Calculated properties

Crystal  Symmetry  Theory  Result
In5Y4Sr  P4/mmm  r²SCAN  hyperbolic spectral bandwidth Δ(ħω) 0.00 eV; interband ε_2 averaged over 800–2500 nm 33
TaScC  Pmmn  r²SCAN  ħω_p 3.37 eV; v_F,rms 4.68 ×10⁵ m/s; ρ_0 × λ 22.0 ×10⁻¹⁶ Ω m²; lowest free-carrier plasma energy 1.71 eV; maximum plasma frequency 4.31 eV; product of bulk resistivity and mean free path (ρ_0λ) along the optimal axis 12.8 ×10⁻¹⁶ Ω m²
TiHf2  Pnma  r²SCAN  Hf 5d PDOS at E_F (states/eV/Hf atom) 0.74; Ti 3d PDOS at E_F (states/eV/Ti atom) 0.76
Ga6Dy  P4/nbm  r²SCAN  5d-projected electron count per Dy site in the occupied bands 2.2; dysprosium 5d band centre (filled states only, Fermi level at zero) -2.64 eV; 4s-projected electron count per Ga site in the occupied bands 1.0; gallium 4s band centre (filled states only, Fermi level at zero) -6.58 eV; 4p-projected electron count per Ga site in the occupied bands 2.0; gallium 4p band centre (filled states only, Fermi level at zero) -3.94 eV
Lu2Ba3O5S  P4/mmm  r²SCAN  m_e* in the ab plane 0.73 m_e; electron effective mass along c 0.36 m_e
GaSc2F9  P-3m1  r²SCAN  m* of holes parallel to the (001) plane 3.9 m_e; m_h* along c 3.9 m_e
Sn4NiCoLa2  Amm2  r²SCAN  magnetic moment 0.00 μ_B/atom
YTlCs2Br6  P21/c  r²SCAN + SOC  SOC-induced valence-band spin splitting 0.00 meV; spin-splitting coefficient α_VB 0.00 eV Å; conduction band spin-splitting energy 0.00 meV; SOC-induced spin-splitting parameter α (conduction band) 0.00 eV Å